Computed values

Q: What does rev-vdW-DF2 give for substitutional Pd at the Ni site 1.6 Å below the Ni/Si-terminated NiSi(010) surface (axis convention b < a < c) (remark: this method missed its lab check on pure metals)?
A: The Pd-for-Ni substitutional energy E_subst (reference states: pure solid Pd, pure ferromagnetic solid Ni) is 0.23 eV and the impurity segregation energy, E(this site) − E(same site type 5.0 Å deep) is 0.01 eV.

Q: What does r²SCAN give for cubic SrTiO3 (Pm-3m) doped with H on 4.17% of the O sites (2.1×10²¹ cm⁻³) (periodic neutral impurities, r2SCAN lattice of the undoped host, spin-orbit coupling neglected) (remark: not checked against measurements)?
A: The E_V(doped) − E_V(undoped) with the host cores aligned is -0.099 eV, the unfolded spectral weight of the valence band maximum is 79 %, the H contribution to the valence band maximum is 0.0 %, the CBM shift upon doping, with host-core alignment is 0.162 eV, the band-unfolding weight of the CBM state is 99 % and the percentage contribution of hydrogen to the conduction band minimum (CBM) is 0.0 %.

Task: estimate the G0W0@r²SCAN + r²SCAN relaxation energies result for a Ta_In center in InAlP2 in No. 115 (remark: spin-orbit coupling matters here, and is left out; less sure for a partly filled d or f shell; not converged with the cell's size; not checked against measurements).
Answer: transition level ε(2+/+) measured from the VBM 0.68 eV

Q: What does r²SCAN with HSE06 band edges give for an Au_i center in WO3 in No. 14 (dopant-favourable growth limit, μ_Au − μ_Au(elemental) = 0 eV) (remark: a lower state may be missing; not checked against measurements)?
A: The E_f(q = +4, E_F = E_VBM) is -4.35 eV, the E_f(q = +3, E_F = E_VBM) is -3.64 eV and the E_f(q = +1, E_F = E_VBM) is 0.01 eV.

Task: estimate the r²SCAN result for a single interstitial Mn atom in a-InGaZnO4 (average of the lowest-energy sites of the cells) (remark: not checked against measurements; a learned potential made the glass).
Answer: transition level ε(4+/3+) measured from the VBM 0.36 eV

Task: estimate the harmonic transition-state theory on r²SCAN+rVV10//rev-vdW-DF2 result for HCO* → CH* + O* on Al/Cu-terminated θ-CuAl2(101) (remark: the same calculation in rev-vdW-DF2 missed its lab check on barriers).
Answer: base-10 logarithm of the per-site reverse rate constant in s⁻¹ at 300 °C and unit coverages -1.5

Task: estimate the TASK result for interstitial H in the HfO2/Ge(001) interface region (0.2 Å into the amorphous HfO2 from interface 1, the upper (001) face of Ge against HfO2, bonded to 1 O at charge +1, bonded to 1 O at charge -1) (remark: one site in one model; a metastable level in HSE06; includes a wider rearrangement of the stack; the H stays a proton, with its electrons on the stack's own atoms; the same calculation in HSE06 missed its lab check).
Answer: E(0/-1) − E_V, with E_V of Ge 0.26 eV

Q: What does RPBE on rescaled r²SCAN geometries give for F bound to the N vacancy in Ta5N6 in No. 193 (remark: not checked against measurements; the real crystal is probably full of vacancies, unlike this ideal one)?
A: The log₁₀(N_vac/N_host) for a trapped F fraction of 0.5 at T = 100 °C is -37.1, the log₁₀(N_vac/N_host) for a trapped F fraction of 0.5 at T = 400 °C is -20.8 and the log₁₀(N_vac/N_host) for a trapped F fraction of 0.5 at T = 800 °C is -13.3.

Q: What does binary-encounter-Bethe (BEB) theory on G0W0 levels//ωB97X-D3(BJ) give for gaseous ScH(OMe)2 (name: hydridodimethoxoscandium) (remark: not checked against measurements)?
A: The total cross section for ionization by electron impact at 70 eV is 14.2 Å², the total cross section for ionization by electron impact at 100 eV is 14.0 Å², the total cross section for ionization by electron impact at 200 eV is 11.3 Å², the total cross section for ionization by electron impact at 500 eV is 6.80 Å² and the total cross section for ionization by electron impact at 1000 eV is 4.16 Å².

Q: What does RPBE give for an N dangling bond (backed by two Si) near the interface of Si3N4 on GaN(1-100) (3.1 Å into the amorphous Si3N4 from interface 1, total charge 0, reaction: N• + H2 → N-H + H) (remark: one path at one site in one model; not checked against measurements)?
A: The ΔE‡ (forward) is 0.28 eV, the reverse barrier is 0.83 eV and the reaction energy, ΔE is -0.55 eV.

Task: estimate the HSE06 on r²SCAN geometries result for an O atom (bonded to 4 Zn; 3.05 Å from the defect) at an O vacancy holding one H (charge +1; as H on metal; the missing O was bonded to 1 Ga and 3 Zn; nearest metals Zn at 1.9 Å, Ga at 2.0 Å, Zn at 2.0 Å, Zn at 2.4 Å and Zn at 3.1 Å) in Ga-Zn-O in the amorphous phase (Ga:Zn at. ratio 1:5) (remark: such values missed their lab check; a learned potential made the glass).
Answer: electric quadrupole coupling constant C_Q of the O-17 nucleus -1.85 MHz

Q: What does HISS give for F_O in amorphous Ga-Zn oxide (Ga:Zn = 1:2) (first shell of the O site before the defect is introduced: Ga at 1.85 Å, Zn at 2.01, 2.01 and 2.10 Å) (remark: a learned potential made the glass; not checked against measurements; one site in one model; may include the glass's own relaxation)?
A: The transition level ε(+/−) measured down from the CBM is 0.32 eV.